We ran PBEsol on the rhombohedral ordered Mg0.5Zn0.5Te (11-20) surface (#160) (slab thickness = 6.6 Å) and found that its mean nearest-neighbour distance is 2.635 Å, its extent of the slab's atomic coordinates along the surface normal is 4.908 Å and its shortest interatomic contact is 2.572 Å.